First-principles data

compound, symmetry, case, theory, work function Φ [eV]
CaYAuAg, F-43m, "(110) surface, 10.1 Å film", r2SCAN, 3.05